When Sn on Zn's site near the interface of amorphous Al2O3 on ZnO(11-20) (at a depth of 2.3 Å in the ZnO from interface 1) is calculated with HISS (remark: one site in one model; a metastable level in HSE06; the same calculation in HSE06 missed its lab check), the E(+2/+1) − E_V, with E_V of ZnO is 3.36 eV and the E(+1/0) − E_V, with E_V of ZnO is 3.03 eV.